Calculated properties

According to r2SCAN-D4//ωB97X-D3(BJ), gaseous TeMe(SH) (name: methyl(sulfanyl)tellurium) (remark: not checked against measurements) has an IE_v of 8.23 eV, an adiabatic ionization energy (AIE) of 7.79 eV, an adiabatic electron affinity of 0.95 eV and a vertical detachment energy (VDE) of the anion of 1.77 eV.

According to r2SCAN, an N vacancy near the heterointerface of Al0.25Ga0.75N grown pseudomorphically on GaN(0001) (1.0 Å into the Al0.25Ga0.75N from interface 1, the Ga face, (0001), of GaN against Al0.25Ga0.75N, total charge +2, reaction: H in the N vacancy → the vacancy + H on a nearby anion) (remark: one path at one site in one model; the products have a lower arrangement; only H's modes are counted; not checked against measurements) has a ΔZPE of the forward barrier for H of 0.015 eV, a zero-point vibrational energy (ZPVE) correction to the forward barrier height, deuterium case of 0.010 eV, a zero-point energy correction to the reverse barrier for hydrogen of -0.158 eV, a ΔZPE‡_rev (D) of -0.112 eV, a ΔE_ZPE (reaction, H) of 0.173 eV and a zero-point energy correction to the reaction energy, with deuterium of 0.122 eV.

At the RPBE level, diffusion of cobalt-site niobium via cobalt vacancies in CaF2-type cobalt disilicide (path: the lowest for long-range travel) (remark: a rival form or path lies close; not checked against measurements) shows a migration volume (positive if pressure raises the barrier) of 5.9 Å3, a dE_m/dε for in-plane biaxial strain, (001) plane (ε > 0 in tension, min. over orientations) of -202 meV/%, a maximum ∂Em/∂ε_biax over orientations, (001) plane, tensile strain positive of 114 meV/%, a minimum strain derivative of the migration barrier over orientations, uniaxial stress along [100] (tensile strain positive) of -114 meV/% and a maximum strain derivative of the migration barrier over orientations, uniaxial stress along [100] (tensile strain positive) of 81 meV/%.

According to detailed balance with unit sticking on rev-vdW-DF2, Ni(EtCp)2 adsorbed on Ni(111) (remark: this method missed its lab check on binding energies) has a log10(k_des/s⁻¹) at 200 °C of -2.1, a log10(k_des/s⁻¹) at 300 °C of 1.6 and a log10(k_des/s⁻¹) at 400 °C of 4.1.

At the r2SCAN+rVV10 level, the band of the Si-H stretch of SiH bonded to three Si (one mode per cell) at the reacting site after the step SiH4(g) → SiH3* + H* (at two neighbouring top atoms (bare Si and bare Si)) on H-terminated Si(111) (apart from the reaction site) (1.2 nm² per periodic cell) (remark: the product may have lower forms) shows a harmonic normal-mode frequency of 2145 cm^-1, a Morse-estimated fundamental ν01 of 2065 cm^-1 and a harmonic vibrational frequency upon H-to-D isotopic substitution of 1542 cm^-1.

At the r2SCAN+rVV10 level, a loss peak (mostly the O-H stretch of OH bonded to Hf; the lower in wavenumber of 2 such) in the infrared difference spectrum (after less before, reacting groups only, field normal to the surface, 20 cm-1 line width) of the step Hf-O-H* + HfCl4 → Hf-O-HfCl3* + HCl (earlier: HfCl4 binds at O-H and loses Cl as HCl, then H2O replaces the grafted group's Cl with OH, releasing HCl (three times)) on (101) surface of α-cristobalite SiO2 with 4.9 Q³ silanols/nm² (1.6 nm² per periodic cell) (remark: such values missed their lab check in r2SCAN+rVV10; the product may have lower forms) shows a harmonic normal-mode frequency of 3806 cm^-1.

According to r2SCAN, polar orthorhombic (Pca21) ZrO2 with Ti on 6.25% of the cation sites ((111) film at +2% biaxial strain, one quasi-random Zr30Ti2O64 cell) (remark: not checked against measurements) has a mean static dielectric constant at fixed strain of 31.7, a κ along the surface normal of the film (static, fixed strain) of 31.5, an average ion-clamped dielectric constant ε∞ of 5.09, a static dielectric constant along the long a axis at fixed strain of 23.0, a static dielectric constant along b at fixed strain of 34.6 and a clamped static relative permittivity along the polar axis c of 37.5.

At the HSE06 level, a •N≡Ga3 center near the SiO2 interface with polar GaN surfaces (SiO2/GaN interface 2, nitrogen-polar (000-1) orientation of the GaN, 1.0 Å into the GaN) (remark: one site in one model; this method failed its lab check on Si and SiC) shows an Et − Ev (0/-1), GaN of 1.68 eV.

At the scalar-relativistic ωB97M-V level, an isolated Ga⁰–Sb⁰ atom pair (lowest state found, E(AB) − E(A) − E(B)) (remark: not checked against measurements) shows a pair potential V(r) at r = 1.3 Å of 43.34 eV, a pair potential V(r) at r = 1.4 Å of 27.93 eV, a pair potential V(r) at r = 1.5 Å of 17.89 eV, a pair potential V(r) at r = 1.6 Å of 11.24 eV, a pair potential V(r) at r = 1.8 Å of 3.879 eV and a pair potential V(r) at r = 2 Å of 0.751 eV.

At the r2SCAN level, Si on O's site in β-Ga2O3 [C2/m] (on the 4i site with 3 Ga neighbours at a mean 1.87 Å) shows a Bader charge of the Si atom in charge state +4 of 3.28 e, a Bader charge of the Si atom in charge state +2 of 1.93 e and a Bader charge of the Si atom in charge state 0 of 0.64 e.

At the r2SCAN level, an O atom (bonded to 3 Ga; 2.89 Å from the defect) at interstitial H (charge -1; as a hydroxyl; nearest metals Ga at 2.5 Å, Ga at 2.5 Å, Ga at 2.7 Å, Ga at 3.0 Å and Ga at 3.1 Å) in amorphous In-Ga oxide (In:Ga = 1:5) (remark: not checked against measurements; a learned potential made the glass; metals trap two of the electrons, and in HSE06 such forms are almost never as stable as charge +1; includes a lasting rearrangement of the glass; without the cell's charged background, about 0.2 eV higher per unit of positive charge; with the core hole its sign may differ) shows an O 1s XPS binding energy shift (initial-state approximation) referenced to the mean of all O sites in the defect-free film of 0.00 eV and a defect-induced initial-state shift in the O 1s binding energy of the same atom of -0.03 eV.

At the rev-vdW-DF2 level, the reaction MoCp(NH)* → Mo(Cp)* + NH* on Mo/N-terminated β-Mo2N(001) (remark: this method puts whole depositions too far uphill) shows a ΔE_rxn (species adsorbed separately) of 0.54 eV.

At the LAK on r2SCAN geometries level, an O atom (bonded to 3 In and 1 Ga at 1.95 to 2.19 Å) in amorphous InGaZnO4 with a low mass density of 5.53 g cm⁻³ (quenched, defect-free, sample ID 3) (remark: such values missed their lab check; a learned potential made the glass) shows a ¹⁷O C_Q of -2.37 MHz.

At the scalar-relativistic MP2 level, an isolated pair of neutral Ca and La atoms (lowest electronic state found, relative to the separate atoms) (remark: not checked against measurements) shows a pair potential V(r) at r = 0.9 Å of 267.0 eV, a pair potential V(r) at r = 1 Å of 181.8 eV, a pair potential V(r) at r = 1.1 Å of 121.7 eV, a pair potential V(r) at r = 1.2 Å of 83.48 eV, a pair potential V(r) at r = 1.3 Å of 58.27 eV and a pair potential V(r) at r = 1.4 Å of 41.43 eV.

According to r2SCAN ΔSCF, an O atom (neighbours Zn at 1.99 Å (which has 4 O), In at 2.12 Å (5 O), In at 2.21 Å (5 O), In at 2.25 Å (6 O)) in non-crystalline In–Ga–Zn oxide with [In]:[Ga]:[Zn] = 2:2:1 (quenched, defect-free, sample ID 5) (remark: not checked against measurements; a learned potential made the glass) has an O 1s core-level binding energy shift relative to the O average in the defect-free film of 0.01 eV.

At the LAK on r2SCAN geometries level, an O atom (bonded to 3 In and 1 Zn; 2.50 Å from the defect) at an O vacancy (charge +2; the missing O was bonded to 4 In; nearest metals In at 2.1 Å, In at 2.3 Å, In at 2.6 Å, In at 2.7 Å and Zn at 3.0 Å) in amorphous In-Zn oxide (In:Zn = 1:1) (remark: such values missed their lab check; a learned potential made the glass; includes a lasting rearrangement of the glass) shows a ¹⁷O C_Q of 2.28 MHz.

According to LAK on r2SCAN geometries, an In atom (bonded to 5 O; 3.35 Å from the defect) at an O vacancy holding one H (charge -1; as H on metal; the missing O was bonded to 3 In; nearest metals In at 1.4 Å, In at 2.1 Å, In at 2.3 Å, Zn at 2.9 Å and Zn at 3.3 Å) in amorphous In-Ga-Zn oxide (In:Ga:Zn = 4:2:3) (remark: such values missed their lab check, which had only other elements; a learned potential made the glass; it may ionize in a larger cell; metals trap two of the electrons, and in HSE06 such forms are almost never as stable as charge +1) has a C_Q(¹¹⁵In) of 127 MHz.

According to ωB97X-D3(BJ), the gas-phase reaction Si(CH3)3(N(CH3)2) + cyclo[OSiH2OSiH2] → Si(CH3)3(OSiH2OSiH2N(CH3)2) (second reactant: a molecular model of a siloxane ring of two Si; surface modeled: silica) has a silicon–nitrogen distance across the broken bond in the product of 4.63 Å, a Mayer bond order between the formerly bonded Si and N atoms in the product of 0.00, a r(Si–O) for the bond formed in the product of 1.66 Å, a Si-O Mayer BO (bond formed, product) of 1.04, a r(Si–N) for the bond formed in the product of 1.70 Å and a Si-N Mayer BO (bond formed, product) of 1.18.

According to r2SCAN+rVV10, a 2-atom Ti cluster on Ru(0001), with a full layer of H in fcc hollows (lowest form found, including any reaction with the surface) (remark: this method missed its lab check; it reacts with the surface, and a lower structure may well be missing) has an Eb/n relative to isolated adatoms (positive = attractive) of 0.43 eV, an E/atom above the bulk metal of -0.49 eV and a cluster binding energy per atom with respect to atoms in vacuum (> 0 if bound) of 5.36 eV.

According to r2SCAN+rVV10, isolated Mn atom on a suspended pristine 1T-HfS2 monolayer (remark: this method missed its lab check; may not be converged) has an E_bind at the most favourable binding site, free-atom reference, positive when bound of 2.32 eV, a transition-state energy for penetration relative to the free atom of 0.71 eV, an energy relative to bulk Mn at its deepest site of 1.13 eV and a transition-state energy for passing through the sheet, relative to bulk Mn of 4.17 eV.

According to r2SCAN, interstitial C in β-Si3N4 [P63/m] (net spin 0 μB at charge +2 and 1 μB at charge +1) (remark: this method missed its lab check) has a (2+/+) defect level above the top of the valence band of 0.28 eV and a (2+/+) defect level below the bottom of the conduction band of 4.71 eV.

At the r2SCAN+rVV10 level, Sn on Mo's site in 3R-MoS2 [R3m] shows a dNN(Sn–S) at q = 0 of 2.51 Å, a displacement of Sn from the lattice site in charge state 0 of 0.01 Å, a dNN(Sn–S) at q = -1 of 2.51 Å, a displacement of Sn from the lattice site in charge state -1 of 0.01 Å, a dNN(Sn–S) at q = -2 of 2.51 Å and a displacement of Sn from the lattice site in charge state -2 of 0.02 Å.

According to transition-state theory on rev-vdW-DF2//r2SCAN+rVV10, MoCl5 adsorbed on a full inhibitor layer of butanethiol (bound by BuSH + OH* → C4H9S* + H2O; 3.3 per nm²) on amorphous HfO2 with 6.7 OH per 100 Å² of surface (in-plane cell area 1.19 nm²) (remark: not checked against measurements; one patch of a glass that a learned potential made; with estimated vibrations) has an Arrhenius activation energy for molecular desorption (400 °C) of 1.34 eV, a log10 of the rate coefficient for molecular desorption in s⁻¹ at 250 °C of 6.1, a log10 of the rate coefficient for molecular desorption in s⁻¹ at 400 °C of 9.0 and a log10 of the rate coefficient for molecular desorption in s⁻¹ at 550 °C of 10.8.

At the r2SCAN level, a self-supporting film (orientation (100), thickness 1.07 nm) of copper [Fm-3m, cubic] (6 layers of atoms, upper face decorated with ordered fluorine adatoms at an areal density of 7.8 nm⁻²) (remark: not checked against measurements) shows an E_ads per F atom (vs. ½ F2, negative = exothermic, ZPE excluded) of -3.21 eV.

According to TASK, missing O atom near the interface of amorphous ZrO2 with amorphous Al2O3 (z = 4.2 Å into a-ZrO2 (z = 0 at interface 1), bonding neighbors: 3 Zr) (remark: one site in one model; the glass itself may hold the carrier; the same calculation in HSE06 missed its lab check) has a +1/0 trap level above the valence band edge of amorphous ZrO2 of 3.96 eV, a 0/-1 trap level above the valence band edge of amorphous ZrO2 of 4.23 eV and a -1/-2 trap level above the valence band edge of amorphous ZrO2 of 4.33 eV.

According to HSE06, interstitial O in bixbyite In2O3 [Ia-3] (charge +1, spin 1/2, about C1 symmetry, nucleus: O with 1 O at 1.32 Å and 2 In at 2.20 to 2.27 Å, 1.32 Å from the atom with the most spin) has a p contribution to the site's PAW-sphere spin magnetisation of 0.324 electrons.

According to rev-vdW-DF2, an ordered monolayer of the amine C4H11N (R-NH2 → RNH2*, R = butyl) on (0001) face of bare cobalt (grafting density 5.44 molecules/nm², 2 per simulation cell) (remark: this kind of calculation missed its lab check; such changes were mostly too negative) has a work function difference (coated minus uncoated) of -3.20 eV.

According to HSE06 + one-dimensional multiphonon theory, Re on Zr's site in monoclinic ZrO2 [P21/c] (net spin 2 μB at charge +1 and 3 μB at charge 0) (remark: a lower electronic state was found; from an extrapolated curve; other routes probably dominate; near or past the s-wave limit, so it only shows fast capture; depends on where the coupling is taken; such values missed their lab check badly, and real capture can be far faster) has a direct MPE electron capture cross section at room temperature (initial charge +1) of 4.7e-15 cm², a direct MPE electron capture cross section at 150 K (initial charge +1) of 5.5e-15 cm², a direct MPE electron capture cross section at 450 K (initial charge +1) of 5e-15 cm², a direct multiphonon rate coefficient for electron capture at room temperature into the defect with initial charge q = +1 of 3.2e-08 cm³/s and an activation energy of the electron capture cross-section near 300 K, charge state +1 of 0.00 eV.

At the r2SCAN+rVV10 level, Mo-substitutional Fe in freestanding ML 2H-MoTe2 (remark: such values missed their lab check) shows a (2+/+) defect level above the top of the valence band of -0.48 eV, a (2+/+) defect level below the bottom of the conduction band of 1.65 eV, a (+2/+1) charge transition level relative to the vacuum level of -5.55 eV, a (+/0) defect level above the top of the valence band of 0.15 eV, a (+/0) defect level below the bottom of the conduction band of 1.03 eV and a (+1/0) charge transition level relative to the vacuum level of -4.93 eV.

According to transition-state theory on r2SCAN+rVV10, MoF6 adsorbed on a full inhibitor layer of butanal (bound by butanal → C4H7O* + ½ H2; 5.6 per nm²), less one molecule per cell, on clean TiN(100) (in-plane cell area 1.78 nm²) (remark: not checked against measurements; with estimated vibrations) has an Arrhenius activation energy for molecular desorption (400 °C) of 4.10 eV, a log10 of the prefactor of molecular desorption in s⁻¹ at 400 °C of 17.8, a log10 of the rate coefficient for molecular desorption in s⁻¹ at 250 °C of -21.8, a log10 of the rate coefficient for molecular desorption in s⁻¹ at 400 °C of -13.0 and a log10 of the rate coefficient for molecular desorption in s⁻¹ at 550 °C of -7.4.

According to optB88-vdW//rev-vdW-DF2, an adlayer of atomic F on Si/Ti-terminated Ti5Si3(0001) (1.44 nm² cell) (remark: not checked against measurements; the surface itself rearranges; its magnetic state may differ from rev-vdW-DF2's) has an average formation energy per adsorbate with respect to F2 gas, 14.6 adsorbates/nm² of -4.03 eV.

At the PBEsol level, an anatase TiO2/HfO2 (001) superlattice (cation planes per layer: 2 and 2 alternating, stress: 0, space group: P21/m, axes: ideal anatase cell, a ≤ b) (remark: not checked against measurements) shows a unit-cell edge length a of 3.867 Å, a b lattice parameter of 3.912 Å, a lattice parameter c of 10.019 Å, a Vf.u. of 37.88 Å3 and a greatest deviation of any interaxial angle from 90° of 1.8 deg.